First-principles data

## ordered WGe<sub>0.5</sub>Si<sub>1.5</sub> in P4mm, No. 99, (110) surface plane, 6.9 Å film
DFT-PBE results
mean nearest-neighbour (NN) spacing: 2.534 Å
film thickness measured between the outermost atomic centers: 5.125 Å
shortest interatomic distance d<sub>min</sub>: 2.488 Å